DFT results

pristine (010) facet of β-phase Ga2O3, surface Ga atom (bonded to 3 O, and to C of the adsorbate; 0.1 Å above the adsorbate-free surface's top heavy atom; one of 2 alike) beside reacted AlEt3 (split into C4H10Al (on Ga and O) and C2H5 (on Ga)), coverage 0.73 per nm² by r2SCAN+rVV10 (remark: the surface is metastable, as it has a lower form; other products may be lower) -> shortest Ga–O bond 1.87 Å, distance from Ga to its farthest bonded O neighbor 1.93 Å, Ga–C(ads) bond length 1.96 Å
amorphous InGaZnO4 with 6.9 OH groups/nm², surface Ga atom (bonded to 3 O, and to N of the adsorbate; 1.3 Å below the adsorbate-free surface's top heavy atom) beside the adsorbed product of the step O-Sn(NMe2)3* + H2O → O-Sn(NMe2)2(OH)* + HNMe2 (earlier: Sn(NMe2)4 binds at O-H and loses NMe2 as HNMe2), coverage 0.86 per nm² by r2SCAN+rVV10 (remark: one small patch, and a learned potential made the glass; the surface is metastable, as it has a lower form; the product may have lower forms) -> shortest Ga–O bond 1.83 Å, distance from Ga to its farthest bonded O neighbor 1.86 Å, Ga–N(ads) bond length 1.96 Å